Calculated properties

Ca₁₄YRuO₃₂ [I4̄m2, No. 119] / r2SCAN meta-GGA / volume 12.3 Å³ per atom